DFT results

ScHfN₂ (space group P4/mmm)
functional: phonons alone in r2SCAN, at 300 K
r2SCAN electron mean free path at room temperature: 11.0 nm

Dy5Ga2Sn9 (space group Immm)
functional: phonons alone in r2SCAN, at 300 K
r2SCAN electron mean free path at room temperature: 6.0 nm

Ni₂BeZn (space group P4/mmm)
functional: phonons alone in r2SCAN, at 300 K
r2SCAN electron mean free path at room temperature: 23.3 nm

Mg₂HfIr₂Ag (space group P3̄m1)
functional: phonons alone in r2SCAN, at 300 K
r2SCAN electron mean free path at room temperature: 10.3 nm

Lu₃GeSe₂ (space group Immm)
functional: phonons alone in r2SCAN, at 300 K
r2SCAN electron mean free path at room temperature: 11.8 nm

Pd₂AuCd (space group P4/mmm)
functional: phonons alone in r2SCAN, at 300 K
r2SCAN electron mean free path at room temperature: 50.0 nm

SrCuSi (space group P6₃/mmc)
functional: phonons alone in r2SCAN, at 300 K
r2SCAN electron mean free path at room temperature: 7.1 nm

PdIn (space group Pm-3m)
functional: phonons alone in r2SCAN, at 300 K
r2SCAN electron mean free path at room temperature: 9.8 nm